First-principles data

Within DFT-PBEsol, CaBiAsO6 [P312, no. 149] (+1% (11-20) biaxial strain) (remark: without LO-TO splitting) is found to have a highest-frequency Γ mode without LO–TO splitting of 633 cm-1.